When CuNiIrS4 (space group Imma) is calculated with HSEsol (remark: doubtful: the average over energy may be far from the value at the Fermi level itself, and can even change the other way), the DOS within ~0.4 eV of E_F is 0.213 states/eV per atom.

When substitutional As on the Ge site in Ni₅Al₂Ge (space group C2/m) (1 out of 4) is calculated with r2SCAN+rVV10, the DOS within ~0.4 eV of E_F is 0.545 states/eV per atom.

We ran DFT-PBEsol on substitutional Zr on the Ta site in TaRuPd₂ (space group P4/mmm) (1 out of 8) and found that its DOS within ~0.4 eV of E_F is 0.688 states/eV per atom.

We ran DFT-r2SCAN on substitutional Ni on the vanadium site (7-fold site) in V₅S₄ (space group I4/m) (1 out of 15) and found that its DOS within ~0.4 eV of E_F is 0.567 states/eV per atom.

We ran TM on a neutral Hf vacancy defect (site 2 of 2) in Hf₄NbC₅ (space group C2/m) (30-atom supercell) and found that its DOS within ~0.4 eV of E_F is 0.240 states/eV per atom.

We ran DFT (LDA) on Ta2Mo2SSe6I (space group Pm) (close pair) (remark: doubtful: the average over energy may be far from the value at the Fermi level itself, and can even change the other way) and found that its DOS within ~0.4 eV of E_F is 0.374 states/eV per atom.

We ran rev-vdW-DF2 on substitutional Y on the Hf site (4-fold site) in Hf₆PdAs₂ (space group P31m) (1 out of 18) and found that its DOS within ~0.4 eV of E_F is 0.636 states/eV per atom.

We ran HISS on a neutral O interstitial in BaCu₂In (space group R3̄m) (32-atom supercell) and found that its DOS within ~0.4 eV of E_F is 0.390 states/eV per atom.